Within PBEsol on HSE06 geometries, As on Ga's site next to interstitial H in zinc-blende GaAs [F-43m] (charge 0, spin 1/2, about C3v symmetry, nucleus: As with 3 Ga at 2.43 Å, 4.06 Å from the atom with the most spin) (remark: this charge is never the stable one; the isotropic part lacks core polarization; in a test radical the isotropic part was over 25% off the all-electron value) is found to have a ⁷⁵As isotropic hyperfine coupling constant a_iso of 80.5 MHz and a ⁷⁵As anisotropic HFCC (A∥ − A_iso)/2 of 21.8 MHz.